First-principles data

Compound, System, Method, Result
intermediate in the aqueous oxidation of the Si-Si bond of SiF3-SiH3 (a cluster model of silicon) by H2O2 with HCl, "3 further explicit waters, etchant at 1 mol/L, its parts already together, multistep oxidation; at this point: adduct", ωB97M-V/SMD//B3LYP-D4, Si-Si WBO (bond to leaving group) 0.88; charge of the central Si in Knizia's intrinsic atomic orbital scheme 1.64 e; IAO charge q(Si) of the leaving atom 0.29 e; new-bond Si–O Wiberg index 0.49
intermediate in the aqueous oxidation of the Si-Si bond of SiHF2-SiH3 (a cluster model of silicon) by peracetic acid with HF, "3 further explicit waters, etchant at 1 mol/L, its parts already together, multistep oxidation; at this point: adduct", ωB97M-V/SMD//B3LYP-D4, Si-Si WBO (bond to leaving group) 0.93; charge of the central Si in Knizia's intrinsic atomic orbital scheme 1.30 e; IAO charge q(Si) of the leaving atom 0.30 e; new-bond Si–O Wiberg index 0.39
intermediate in the aqueous oxidation of the Si-Si bond of SiH2-SiH2 in the ring SiH2(SiH2)4 (a cluster model of amorphous silicon) by H2O2, "3 further explicit waters, etchant at 1 mol/L, multistep oxidation; at this point: adduct", ωB97M-V/SMD//B3LYP-D4, Si-Si WBO (bond to leaving group) 0.95; charge of the central Si in Knizia's intrinsic atomic orbital scheme 0.35 e; IAO charge q(Si) of the leaving atom 0.18 e; new-bond Si–O Wiberg index 0.27
"intermediate in the aqueous oxidation of the Si-Si bond of SiH2-Si on an edge of a ten-atom cage cut from silicon and capped with H, as on a (100) face (a cluster model of silicon) by H2O2 with F⁻", "3 further explicit waters, etchant at 1 mol/L, its parts already together, multistep oxidation; at this point: adduct", ωB97M-V/SMD//B3LYP-D4, Si-Si WBO (bond to leaving group) 0.92; charge of the central Si in Knizia's intrinsic atomic orbital scheme 0.52 e; IAO charge q(Si) of the leaving atom -0.01 e; new-bond Si–O Wiberg index 0.35
TS1 for hydrolysis of the Si-Si bond of the Si cluster model Si(SiH3)F2-SiH3 in water, "2 further explicit waters, in pure water, associative path; at this point: Si-O forms and H transfer", ωB97M-V/SMD//B3LYP-D4, Si-Si WBO (bond to leaving group) 0.86; charge of the central Si in Knizia's intrinsic atomic orbital scheme 1.24 e; IAO charge q(Si) of the leaving atom 0.23 e; forming-bond Si–O Wiberg index 0.52
the first transition state in the aqueous cleavage of the Si-Si bond of SiH2(SiH3)-SiH3 (a cluster model of silicon) by HF2⁻, "6 further explicit waters, etchant at 1 mol/L, associative path; at this point: Si-F forms", ωB97M-V/SMD//B3LYP-D4, Si-Si WBO (bond to leaving group) 0.98; charge of the central Si in Knizia's intrinsic atomic orbital scheme 0.39 e; IAO charge q(Si) of the leaving atom 0.37 e; forming-bond Si–F Wiberg index 0.17
intermediate in the aqueous cleavage of the Si-Si bond of SiH(OSiH3)2-SiH3 (a cluster model of silicon's native oxide) by HF2⁻ with NH4⁺, "3 further explicit waters, etchant at 1 mol/L, its parts already together, associative path; at this point: adduct", ωB97M-V/SMD//B3LYP-D4, Si-Si WBO (bond to leaving group) 0.92; charge of the central Si in Knizia's intrinsic atomic orbital scheme 1.24 e; IAO charge q(Si) of the leaving atom 0.30 e; new-bond Si–F Wiberg index 0.42
second transition state in the aqueous cleavage of the Si-Si bond of Si(OH)3-Si(SiH3)2GeH3 (a cluster model of SiGe) by F⁻, "3 further explicit waters, etchant at 1 mol/L, associative path; at this point: Si-Si breaks", ωB97M-V/SMD//B3LYP-D4, Si-Si WBO (bond to leaving group) 0.36; charge of the central Si in Knizia's intrinsic atomic orbital scheme 1.84 e; IAO charge q(Si) of the leaving atom -0.47 e
first intermediate in the aqueous cleavage of the Si-Si bond of SiH(SiH3)(OH)-SiH3 (a cluster model of silicon) by HF with H3O⁺, "3 further explicit waters, etchant at 1 mol/L, its parts already together, associative path; at this point: adduct", ωB97M-V/SMD//B3LYP-D4, Si-Si WBO (bond to leaving group) 0.95; charge of the central Si in Knizia's intrinsic atomic orbital scheme 0.76 e; IAO charge q(Si) of the leaving atom 0.34 e; new-bond Si–F Wiberg index 0.30
"intermediate, oxidation of Si-Si in SiH(SiH3)(OH)-SiH3 by H2SO5 (aq), cluster model of Si", "3 further explicit waters, etchant at 1 mol/L, its parts already together, multistep oxidation; at this point: adduct", ωB97M-V/SMD//B3LYP-D4, Si-Si WBO (bond to leaving group) 0.96; charge of the central Si in Knizia's intrinsic atomic orbital scheme 0.61 e; IAO charge q(Si) of the leaving atom 0.40 e
initial transition state for cleaving the Si-Si bond of Si(SiH3)3-SiH3 (cluster model of Si) with aqueous NH2O⁻, "3 further explicit waters, etchant at 1 mol/L, associative path; at this point: Si-O forms", ωB97M-V/SMD//B3LYP-D4, Si-Si WBO (bond to leaving group) 0.98; charge of the central Si in Knizia's intrinsic atomic orbital scheme -0.01 e; IAO charge q(Si) of the leaving atom 0.40 e; forming-bond Si–O Wiberg index 0.15
the first intermediate in the aqueous cleavage of the Si-Si bond of SiF3-SiH2SiH3 (a cluster model of silicon) by F⁻, "3 further explicit waters, etchant at 1 mol/L, associative path; at this point: adduct", ωB97M-V/SMD//B3LYP-D4, Si-Si WBO (bond to leaving group) 0.88; charge of the central Si in Knizia's intrinsic atomic orbital scheme 1.70 e; IAO charge q(Si) of the leaving atom 0.09 e